Computed values

Task: estimate the r2SCAN+rVV10 result for a zero-bias junction of FE Hf0.5Zr0.5O2(001) (Pca2_1) with Ti-terminated TiN(111) on both sides (8 cation planes thick, ordered alloy, rock-salt TiN strained to fit the film, abrupt single-domain model, polarization counted from cubic fluorite, with 1 O added for each outermost cation at its top interface, polarized away from the top interface, at the interface that the polarization points toward) (remark: not checked against measurements; the film became distorted at an interface; the film reconstructed here).
Answer: interfacial O–Ti contact density (O in the film, Ti in the electrode) 22.7 per nm², shortest distance from a film oxygen atom to an electrode titanium atom 2.08 Å, avg. contact length, film O to electrode Ti 2.18 Å, interfacial Hf–Ti contact density (Hf in the film, Ti in the electrode) 12.6 per nm², shortest distance from a film hafnium atom to an electrode titanium atom 2.87 Å and avg. contact length, film Hf to electrode Ti 3.27 Å